Calculated properties

Q: What does HISS give for Sn_Zn-H complex near the a-Al₂O₃/a-InGaZn₄O₇ interface (0.3 Å into the amorphous InGaZn4O7 from interface 1) (remark: one site in one model; a metastable level in HSE06; the glass itself may hold the carrier; its depth differs with its charge; the same calculation in HSE06 missed its lab check)?
A: The transition level above valence band of amorphous InGaZn4O7 (+3/+2) is 3.17 eV.